Computed values

| Compound | Space group | System | Theory | Remark | Result |
|---|---|---|---|---|---|
| BaTiRhP2 | I-4m2 | - | PET-MAD-S 1.6 (machine-learned potential) | - | shear modulus (Hill average) 34.98 GPa; Young's modulus (Hill average) 90.73 GPa; elastic constant C11 135.3 GPa; elastic constant C12 55.94 GPa; elastic constant C13 48.39 GPa; elastic constant C33 101.9 GPa |
| Mn2GaGe | I4mm | (100) surface, 5.4 Å film | GGA-PBEsol | doubtful | density of states within about 0.2 eV of the Fermi level 0.600 states/eV per atom; spin polarisation near the Fermi level 62.40 %; largest spin moment on one atom 2.802 μB |
| cubic double perovskite Sr2AlNbO6 | - | Rb(Sr) center, substituted fraction x = 1/8 | r²SCAN | - | substitution energy 5.30 eV |
| LaNiCuAl2 (100) surface | P4/nmm | 6.3 Å thick | r²SCAN | - | surface energy 1.34 J/m² |
| Co2NiCu | R3m | - | EAM (force field) | - | shear modulus (Hill average) 67.73 GPa; Young's modulus (Hill average) 177.9 GPa; elastic constant C11 277.8 GPa; elastic constant C12 114.2 GPa; elastic constant C13 88.61 GPa; elastic constant C33 293.0 GPa |
| Rb2MgHF3 | - | (100) film, about 10 Å thick ({100} on the underlying tetragonal axes), with Tl for the outermost Rb | HSE | - | electron affinity 2.36 eV |
| Sc2Ge2Se5 | Cm | (010) surface, 5.5 Å film | LDA | doubtful: it includes the strain energy of another functional's geometry | surface energy 0.37 J/m² |
| BaMn2C2 (100) surface | I4/mmm | 8.9 Å thick | optPBE-vdW | - | work function 3.42 eV |